Calculated properties

compound; symmetry; case; method; result
Mn1 Ni2 Zn1; Fm3̄m, no. 225; -; r²SCAN; "density of states within about 0.4 eV of the Fermi energy 0.347 states/eV per atom; spin polarization near the Fermi level -9.92 %; largest local magnetic moment (spin contribution) 3.734 Bohr magnetons"
WPt3Ni; C2/c; (110) surface, 8.4 Å film; EAM (force field); surface energy per unit area 2.41 J m⁻²